Calculated properties

| Compound | Space group | Case | Functional | Remark | Result |
|---|---|---|---|---|---|
| Zr2Co2In | Cmmm | - | r2SCAN | - | calculated electronic band gap 0.00 eV |
| C8H12CaN2O8 | P21/c | - | r2SCAN+rVV10 | - | minimum oxygen–hydrogen bond distance d_min 0.98 Å; minimum carbon–hydrogen bond distance d_min 1.09 Å; minimum carbon–oxygen bond distance d_min 1.24 Å; minimum carbon–nitrogen bond distance d_min 1.33 Å; minimum calcium–oxygen bond distance d_min 2.32 Å |
| YNiZn | P-62m | - | r2SCAN | - | width of the energy range where the principal components of Re ε differ in sign 0.00 eV; ⟨ε2^inter⟩ (800–2500 nm) 43 |
| Ti5WSn2 | I4/mmm | - | r2SCAN | - | CIE 1976 lightness 77; color coordinate a* -1; CIELAB b* (+ yellow, − blue) 0.00; CIE 1976 a,b chroma 1 |
| Hf4Ru12C3 | P4/mmm | - | r2SCAN | - | enthalpy of formation -0.37 eV per atom |
| Na3ZrF7 | Cm | - | r2SCAN | - | minimum zirconium–fluorine bond distance d_min 2.05 Å; minimum sodium–fluorine bond distance d_min 2.24 Å |
| MgIr4Si6 | I-42m | - | r2SCAN | - | abs. cross section per particle volume (small sphere in water, 400–700 nm) 8.4 μm²/μm³; abs. cross section per particle volume (small sphere in water, 700–1350 nm) 7.4 μm²/μm³ |
| Sc4HfAl3 | P4/mmm | - | r2SCAN | - | mean Bader charge on scandium atoms 1.26 e; mean Bader charge on hafnium atoms -0.99 e; mean Bader charge on aluminum atoms -1.35 e |
| TiMo(PO4)3 | R3c | - | r2SCAN+U shifted to the HSE06 gap | - | long-wavelength limit of the optical refractive index n∞ 1.94; electronic part of the relative permittivity (εel) 3.78; refractive index n (λ = 589 nm) 2.05; zero-frequency electronic birefringence Δn(0) 0.029; Δn(589 nm) 0.032; photon energy hν at the 1 per micron onset of direct absorption 1.97 eV |
| U2O3Cl4 | C2/m | - | r2SCAN+rVV10 | - | magnitude of the spin contribution to the uranium magnetic moment in the presence of SOC 0.82 μ_B |
| YAgF4 | I41/amd | - | r2SCAN | - | cell volume per atom 14.1 Å³/atom |
| Ti2Pd2InBi | I-42d | - | r2SCAN | - | 3d orbital population per Ti atom (occupied states) 2.7; barycentre of the filled part of the Ti 3d band referenced to the valence band edge Ev -1.50 eV; 4d orbital population per Pd atom (occupied states) 9.2; barycentre of the filled part of the Pd 4d band referenced to the valence band edge Ev -3.89 eV; 5s orbital population per In atom (occupied states) 1.2; barycentre of the filled part of the In 5s band referenced to the valence band edge Ev -5.73 eV |
| Pt2Cu3Zn | Cmmm | - | r2SCAN | - | cell volume per atom 13.1 Å³/atom |
| Sc3CuO | Cmcm | - | r2SCAN | - | minimum scandium–oxygen bond distance d_min 2.25 Å; minimum scandium–copper bond distance d_min 2.70 Å |
| Tl3Mn2Se4 | C2/c | - | r2SCAN+rVV10 | - | DOS at the Fermi level (SOC included) 0.25 per eV per atom |
| TaV2Te6 | C2/m | - | r2SCAN+rVV10 | - | DOS at the Fermi level (SOC included) 0.23 per eV per atom |
| Ni2ZnB | C2/m | - | r2SCAN | metallic, and in good metals electrons carry most of the heat | K/μ 2.57; longitudinal speed of sound 6.00 km/s; transverse wave speed cT 3.04 km/s; mean sound speed 3.40 km/s; TD 472 K; lower limit of lattice thermal conductivity 1.5 W m-1 K-1 |
| Sr6As3F | Cmc21 | - | r2SCAN+rVV10 | - | calculated electronic band gap 0.00 eV |
| Ca2Mg2CuP3 | P63/mmc | - | r2SCAN | - | minimum copper–phosphorus bond distance d_min 2.39 Å; minimum magnesium–phosphorus bond distance d_min 2.52 Å; minimum calcium–phosphorus bond distance d_min 2.98 Å |
| LaPtInGa2 | P4/nmm | - | r2SCAN | - | average QTAIM atomic volume of La 22.9 Å3; average QTAIM atomic volume of Pt 25.5 Å3; average QTAIM atomic volume of In 24.8 Å3; average QTAIM atomic volume of Ga 17.3 Å3 |
| Na3Mn2ZrSe6 | C2/m | - | r2SCAN | - | DOS at EF 0.25 per eV per atom |
| CaSn4 | Imma | 119Sn Mössbauer spectrum | r2SCAN | - | site-averaged isomer shift δIS (CaSnO3 or SnO2 reference) 2.56 mm/s |
| Ca5Ge2As6 | Pbam | - | r2SCAN | - | c-axis hole mass mh,c 0.16 mₑ; effective hole mass parallel to b 1.6 mₑ; hole mass along the a-axis 3.8 mₑ |
| La2PdSb2 | P63mc | - | r2SCAN+rVV10 | - | CIE 1976 lightness 69; color coordinate a* 1; CIELAB b* (+ yellow, − blue) 2; CIE 1976 a,b chroma 2 |